When cubic VPtAl (#216) is calculated with DFT (r2SCAN), the volume per atom is 17 A^3/atom.
When rhombohedral ordered In0.2Ga0.8P (#160) (+1% uniaxial strain along [0001]) is calculated with DFT (r2SCAN), the a is 3.909 Å, the length of lattice vector c is 48.63 Å, the density ρ is 4.247 g cm⁻³, the average nearest-neighbor distance is 2.384 Å, the shortest center-to-vertex distance in the Ga coordination polyhedron is 2.361 Å and the longest Ga bond length in the first coordination shell is 2.389 Å.
We ran DFT (LDA) on tetragonal CuHg2GaS4 (#82) and found that its formation energy per atom is -0.5 eV/atom.
When trigonal Cd3Hg3S2Se4 (#164) is calculated with PET-OMat-S (machine-learned potential) (remark: without LO-TO splitting), the highest phonon wavenumber at q = 0 (without LO–TO splitting) is 228 cm-1.
When trigonal Hf3V3C2N4 (#156) (on the lattice of Ti3V3C2N4) is calculated with DFT (PBEsol), the electronic DOS in a window of about ±0.4 eV centered on the Fermi energy is 0.404 states/eV per atom.
When isoferroplatinum (FePt3) (+3% uniaxial strain along [110], other dimensions held) is calculated with MEAM (force field) (remark: not the ground state), the strain energy is 13.12 meV per atom and the tension-positive uniaxial stress is 9.332 GPa.
We ran DFT (PBEsol) on triclinic Ag2InScSe3S (#1) and found that its reciprocal of the direction-averaged inverse hole effective mass is 0.701 m_e, its shear modulus (VRH average) is 10.15 GPa, its VRH Young's modulus is 28.65 GPa, its Hill-averaged Poisson ratio is 0.412 and its longitudinal sound velocity vl (polycrystalline) is 3.621 km s⁻¹.
We ran PET-MAD-S 1.6 (machine-learned potential) on rhombohedral cesium hexachloroniobate(V) (#166) and found that its C11 is 16.68 GPa, its C12 is 9.24 GPa, its C13 is 5.05 GPa, its C33 is 24.88 GPa and its C44 is -0.80 GPa.
When CrC (Fm-3m) is calculated with hybrid DFT (HSE06), the computed energy band gap is 0.0 eV.
We ran DFT (PBEsol) on orthorhombic CuNi3Al4 (#65) (remark: without LO-TO splitting) and found that its highest phonon wavenumber at q = 0 (without LO–TO splitting) is 371 cm-1.
We ran DFT (PBEsol) on tetragonal ordered Cd0.6Zn0.4Te (#119) and found that its reciprocal of the direction-averaged inverse hole effective mass is 0.153 m_e, its shear modulus (VRH average) is 16.95 GPa, its VRH Young's modulus is 45.17 GPa, its C11 is 71.61 GPa and its C12 is 24.38 GPa.
We ran DFT (LDA) on hexagonal ZrNi2Zn3 (#191) and found that its formation energy per atom is -0.4 eV/atom.